Crystal & Space group & Case & Functional & Near-Fermi-level density of states (DOS, window half-width ≈ 0.4 eV) [states/eV per atom] \\
\hline
dihafnium silicide & I4/mcm & Zr_Hf, 1 in 16 & HSE12s & 0.324 \\